Computed values

According to HSE06, monoclinic MgAs2S4 [C2/m, No. 12] has a computed minimum vertical gap between the valence and conduction bands of 1.08 eV and a computed Eg (with SOC) of 1.07 eV.

According to HSE06, trigonal CsKPtF6 [P-31c, No. 163] has a computed minimum vertical gap between the valence and conduction bands of 5.15 eV, a computed Eg (with SOC) of 4.83 eV and a computed SOC-corrected minimum direct gap of 4.83 eV.

At the HSE06 level, Sr2Fe(CN)2 [Ibam] shows a computed minimum vertical gap between the valence and conduction bands of 1.61 eV and a computed Eg (with SOC) of 1.46 eV.

At the HSE06 level, monoclinic Na3Li2IO6 [C2/m, No. 12] shows a computed minimum vertical gap between the valence and conduction bands of 4.39 eV, a computed Eg (with SOC) of 4.23 eV and a computed SOC-corrected minimum direct gap of 4.40 eV.

At the HSE06 level, rhombohedral RbErSeS [R3m, No. 160] (remark: 4f levels left out) shows a computed minimum vertical gap between the valence and conduction bands of 3.71 eV.

At the HSE06 level, monoclinic Ba8Bi4O17 [Cm, No. 8] shows a computed minimum vertical gap between the valence and conduction bands of 1.90 eV, a computed Eg (with SOC) of 1.87 eV and a computed SOC-corrected minimum direct gap of 1.87 eV.

According to HSE06, monoclinic CsAgTeS3 [P21/c, No. 14] has a computed minimum vertical gap between the valence and conduction bands of 2.79 eV, a computed Eg (with SOC) of 2.76 eV and a computed SOC-corrected minimum direct gap of 2.76 eV. In experiments on CsAgTeS3 (β-KAgTeS3 type), the band gap is 2.4 eV.

At the r²SCAN+rVV10 level, tetragonal Tl2PtBr2Cl4 [I4/mmm, No. 139] shows a computed minimum vertical gap between the valence and conduction bands of 1.45 eV and a computed Eg (with SOC) of 1.28 eV.

At the HSE06 level, trigonal cuprous phosphate (Cu3PO4) [P-3m1, No. 164] shows a computed minimum vertical gap between the valence and conduction bands of 2.46 eV and a computed Eg (with SOC) of 1.96 eV.

At the HSE06 level, orthorhombic SrGaH5 [Pnma, No. 62] shows a computed minimum vertical gap between the valence and conduction bands of 4.74 eV and a computed Eg (with SOC) of 4.60 eV.

At the r2SCAN level, monoclinic K3VO2S2 [P21/c, No. 14] shows a computed minimum vertical gap between the valence and conduction bands of 2.64 eV.

According to HSE06, rhombohedral NaScSeS [R3m, No. 160] has a computed minimum vertical gap between the valence and conduction bands of 3.22 eV, a computed Eg (with SOC) of 2.22 eV and a computed SOC-corrected minimum direct gap of 3.10 eV.